Within r2SCAN+rVV10, AuBi2 in P-3m1 is found to have a permittivity at 633 nm (ε1) of -27 and a permittivity at 633 nm (ε2) of 22.

Within DFT-r2SCAN, HfNiP in P63/mmc is found to have a permittivity at 633 nm (ε1) of 6.3 and a permittivity at 633 nm (ε2) of 13.

D023 hafnium trialuminide in I4/mmm was studied in DFT-r2SCAN, where its permittivity at 633 nm (ε1) equals 1.3 and its permittivity at 633 nm (ε2) equals 33.

Y3Pd7Ga4 in C2/m was studied in DFT-r2SCAN, where its permittivity at 633 nm (ε1) equals -4.1 and its permittivity at 633 nm (ε2) equals 18.